Simulation summary

r2SCAN+rVV10 run on LaCuOSe(101) (P4/nmm) on BN(100) (F-43m) finished: W_sep = 1.52 J/m^2, smallest cross-interface atomic separation = 1.39 angstrom, dipole potential step across the interface = -2.61 eV
r2SCAN+rVV10 run on MgPSe3(0001) (R-3) on Bi2O2Se(112) (I4/mmm) finished: W_sep = 0.32 J/m^2, smallest cross-interface atomic separation = 3.23 angstrom, dipole potential step across the interface = -0.07 eV
r2SCAN+rVV10 run on VSi-terminated V3Si(001)–Cu(001) interface finished: W_sep = 3.57 J/m^2, adhesion energy Wad (capped at twice the metal's surface energy) = 3.57 J/m^2, contact angle θ = 40 degrees, interface spacing = 1.97 angstrom
r2SCAN+rVV10 run on TaC(100) (Fm-3m) on VH2(110) (Fm-3m) finished: W_sep = 2.35 J/m^2, smallest cross-interface atomic separation = 2.03 angstrom, contact potential difference Φ(film) − Φ(substrate) = -0.26 eV
r2SCAN+rVV10 run on AlGa3N4(010) (Cm) [wurtzite (11-20)] on SiGe(110) (F-43m) finished: W_sep = 2.14 J/m^2, smallest cross-interface atomic separation = 1.80 angstrom, dipole potential step across the interface = -0.69 eV
r2SCAN+rVV10 run on CoAl(110) on YSi(010) (CrB structure) finished: W_sep = 2.42 J/m^2, adhesion energy Wad (capped at twice the metal's surface energy) = 2.42 J/m^2, contact angle θ = 96 degrees, interface spacing = 2.36 angstrom
r2SCAN+rVV10 run on F-43m AlP(110) on Fm-3m K2PtCl6(110) finished: W_sep = 0.58 J/m^2, smallest cross-interface atomic separation = 2.10 angstrom, dipole potential step across the interface = -0.67 eV
r2SCAN+rVV10 run on Al(110) (Fm-3m) on PbZrO3(001) (Pbam) (remark: this method failed a lab check: work of separation) finished: W_sep = 1.38 J/m^2
r2SCAN+rVV10 run on RuB2(210)–Ru(0001) interface (remark: this method failed its lab check) finished: W_sep = 4.31 J/m^2, adhesion energy Wad (capped at twice the metal's surface energy) = 4.31 J/m^2, contact angle θ = 71 degrees
r2SCAN+rVV10 run on Cmcm MgTi2O5(110) on Pnna GeAsSe(001) finished: W_sep = 0.38 J/m^2, smallest cross-interface atomic separation = 2.89 angstrom, dipole potential step across the interface = 0.18 eV
r2SCAN+rVV10 run on Pmn21 WTe2(001) on P63/mmc Tm(0001) finished: W_sep = 2.13 J/m^2, smallest cross-interface atomic separation = 2.94 angstrom, contact potential difference Φ(film) − Φ(substrate) = 1.30 eV
r2SCAN+rVV10 run on TiSi2(021) (Cmcm) on SrAl4O7(110) (C2/c) (remark: this method failed a lab check: work of separation) finished: W_sep = 1.38 J/m^2
r2SCAN+rVV10 run on R-3 CaSnO3(10-14) on Pna21 BiInO3(100) finished: W_sep = 2.00 J/m^2, smallest cross-interface atomic separation = 2.09 angstrom, dipole potential step across the interface = -0.62 eV
r2SCAN+rVV10 run on NbFeSb(110) (F-43m) on ZnSe(110) (F-43m) finished: W_sep = 1.92 J/m^2, smallest cross-interface atomic separation = 2.41 angstrom, dipole potential step across the interface = 0.34 eV
r2SCAN+rVV10 run on Fd-3m MgCu2(110) on R-3m NaHF2(01-12) (remark: this method failed a lab check: work of separation) finished: W_sep = 0.47 J/m^2
r2SCAN+rVV10 run on HfSiO4(110) (I41/amd) on Na4OI2(001) (I4/mmm) finished: W_sep = 0.34 J/m^2, smallest cross-interface atomic separation = 2.46 angstrom, dipole potential step across the interface = 0.42 eV
r2SCAN+rVV10 run on Nb2Se(001) (C2/m) on InSe(0001) (P-6m2) (remark: this method failed a lab check: work of separation) finished: W_sep = 0.44 J/m^2
r2SCAN+rVV10 run on P213 PtAl(100) on P4/mmm NbRu(110) finished: W_sep = 3.70 J/m^2, smallest cross-interface atomic separation = 2.47 angstrom, contact potential difference Φ(film) − Φ(substrate) = 0.03 eV
r2SCAN+rVV10 run on Bi4Se3(0001) (R-3m) on VH2(111) (Fm-3m) finished: W_sep = 0.60 J/m^2, smallest cross-interface atomic separation = 2.59 angstrom, contact potential difference Φ(film) − Φ(substrate) = 0.08 eV
r2SCAN+rVV10 run on Ti-terminated Ti5Si3(0001)–Cr(110) interface finished: W_sep = 2.75 J/m^2, adhesion energy Wad (capped at twice the metal's surface energy) = 2.75 J/m^2, contact angle θ = 97 degrees, interface spacing = 1.04 angstrom
r2SCAN+rVV10 run on NbSi2(11−21)–In(101) interface finished: W_sep = 1.79 J/m^2, adhesion energy Wad (capped at twice the metal's surface energy) = 1.03 J/m^2, contact angle θ = 0 degrees, interface spacing = 2.14 angstrom
r2SCAN+rVV10 run on Ba4Ta2O9(10-10) (P63/m) on InOF(101) (Fddd) finished: W_sep = 0.82 J/m^2, smallest cross-interface atomic separation = 2.06 angstrom, dipole potential step across the interface = -1.51 eV
r2SCAN+rVV10 run on Al(111) on Mo2N(100) (anti-anatase structure) (remark: this method failed its lab check) finished: W_sep = 2.66 J/m^2, adhesion energy Wad (capped at twice the metal's surface energy) = 2.06 J/m^2, contact angle θ = 0 degrees
r2SCAN+rVV10 run on Bi2O2Se(103) (I4/mmm) on SiS2(110) (Ibam) finished: W_sep = 0.21 J/m^2, smallest cross-interface atomic separation = 2.77 angstrom, dipole potential step across the interface = 0.17 eV
r2SCAN+rVV10 run on Nb(100) (Im-3m) on ZrN(100) (Fm-3m) finished: W_sep = 4.57 J/m^2, smallest cross-interface atomic separation = 2.19 angstrom, contact potential difference Φ(film) − Φ(substrate) = 1.63 eV
r2SCAN+rVV10 run on Nb3B2(100) (P4/mbm) on InGaO3(10-10) (P63/mmc) (remark: this method failed a lab check: work of separation) finished: W_sep = 2.76 J/m^2
r2SCAN+rVV10 run on I41/amd YSi2(103) on Pcca BiGaO3(001) (remark: this method failed a lab check: work of separation) finished: W_sep = 1.01 J/m^2
r2SCAN+rVV10 run on VB(101)–TiN(001) interface finished: W_sep = 3.31 J/m^2, adhesion energy Wad (capped at twice the metal's surface energy) = 3.31 J/m^2, interface spacing = 2.05 angstrom
r2SCAN+rVV10 run on BiNbO4(110) (Pnna) on AlTaO4(010) (Pbcn) finished: W_sep = 1.74 J/m^2, smallest cross-interface atomic separation = 1.78 angstrom, dipole potential step across the interface = 0.04 eV
r2SCAN+rVV10 run on LiYF4(112)–NiAl(110) interface (remark: this method failed a lab check: a work of adhesion's change between two substrates) finished: W_sep = 0.48 J/m^2, adhesion energy Wad (capped at twice the metal's surface energy) = 0.48 J/m^2, contact angle θ = 140 degrees
r2SCAN+rVV10 run on Pbam Ti9Se2(010) on Pnnm PtO2(100) (remark: this method failed a lab check: work of separation) finished: W_sep = 4.95 J/m^2
r2SCAN+rVV10 run on MgAl2O4(111) (Fd-3m) on MgGeN2(010) (Pna21) finished: W_sep = 2.31 J/m^2, smallest cross-interface atomic separation = 1.83 angstrom, dipole potential step across the interface = -0.92 eV